Calculated properties

Task: estimate the GGA-PBEsol result for MnNi$_{2}$Sb [P6$_{3}$/mmc].
Answer: E$_{f}$ -0.1 eV per atom

Q: What does GGA-PBEsol give for Sn$_{2}$Sb$_{2}$Te$_{5}$ [P$\bar{1}$] (P$\bar{1}$ ordered phase, 39% dissimilar pairs)?
A: The E$_{f}$ is -0.1 eV per atom.

Task: estimate the PET-OMat-S (machine-learned potential) result for CrMn2Si [Fm-3m].
Answer: E$_{f}$ -0.4 eV per atom

Q: What does rev-vdW-DF2 give for Tc$_{2}$N$_{3}$F$_{3}$ [C2]?
A: The E$_{f}$ is -0.9 eV per atom.

Task: estimate the PET-MAD-S 1.6 (machine-learned potential) result for PbTiCSn [P3m1] (remark: doubtful: it includes the strain energy of another functional's geometry).
Answer: E$_{f}$ 0.1 eV per atom

Task: estimate the DFT-LDA result for Al$_{7}$PAs$_{5}$Sb [R3m].
Answer: E$_{f}$ -0.5 eV per atom

Task: estimate the MACE-MPA-0 (machine-learned potential) result for Mg$_{2}$GeO$_{4}$ [P$\bar{3}$m1].
Answer: E$_{f}$ -2.4 eV per atom

Q: What does rev-vdW-DF2 give for Sb$_{4}$NBr [P3m1]?
A: The E$_{f}$ is 0.2 eV per atom.

Task: estimate the DFT-LDA result for TlGaSeTe [P-6m2] (remark: doubtful: it includes the strain energy of another functional's geometry).
Answer: E$_{f}$ -0.2 eV per atom

Q: What does SevenNet-0 (machine-learned potential) give for Mg$_{2}$TlAlI$_{8}$ [Cmmm]?
A: The E$_{f}$ is -0.9 eV per atom.

Q: What does PBE+D3(BJ) give for ordered InSe$_{0.75}$S$_{0.25}$ [P3m1]?
A: The E$_{f}$ is -0.5 eV per atom.

Task: estimate the LAK result for ReTe$_{2}$ [R3m] (remark: doubtful: it includes the strain energy of another functional's geometry).
Answer: E$_{f}$ 0.2 eV per atom